Calculated properties

Formula; Space group; Method; Result
Br₄Cs₂Se; I4/mmm; r²SCAN+rVV10; "mean net atomic charge of Cs from Bader analysis 0.85 e; mean net atomic charge of Se from Bader analysis 0.36 e; mean net atomic charge of Br from Bader analysis -0.52 e"
As₅Ca₈Sb; I-4; r²SCAN+rVV10; "mean net atomic charge of Ca from Bader analysis 1.39 e; mean net atomic charge of Sb from Bader analysis -1.68 e; mean net atomic charge of As from Bader analysis -1.89 e"
AgAu₃Sn₂; Cmcm; r2SCAN meta-GGA; "mean net atomic charge of Ag from Bader analysis 0.20 e; mean net atomic charge of Au from Bader analysis -0.57 e; mean net atomic charge of Sn from Bader analysis 0.76 e"
BaO₆PaTa; P-31c; r2SCAN meta-GGA; "mean net atomic charge of Ba from Bader analysis 1.70 e; mean net atomic charge of Pa from Bader analysis 2.94 e; mean net atomic charge of Ta from Bader analysis 2.98 e; mean net atomic charge of O from Bader analysis -1.27 e"
Zr3TiO; Pm-3m; r2SCAN meta-GGA; "mean net atomic charge of Zr from Bader analysis 0.50 e; mean net atomic charge of Ti from Bader analysis 0.06 e; mean net atomic charge of O from Bader analysis -1.57 e"
CaLa4Au5; P4/mmm; r2SCAN meta-GGA; "mean net atomic charge of Ca from Bader analysis 1.39 e; mean net atomic charge of La from Bader analysis 1.50 e; mean net atomic charge of Au from Bader analysis -1.48 e"
Ba3Fe2TiO9; P63mc; r²SCAN+U; "mean net atomic charge of Ba from Bader analysis 1.60 e; mean net atomic charge of Fe from Bader analysis 1.94 e; mean net atomic charge of Ti from Bader analysis 2.31 e; mean net atomic charge of O from Bader analysis -1.22 e"
CrN₂Ni; I-42d; r2SCAN meta-GGA; "mean net atomic charge of Ni from Bader analysis 0.94 e; mean net atomic charge of Cr from Bader analysis 1.66 e; mean net atomic charge of N from Bader analysis -1.30 e"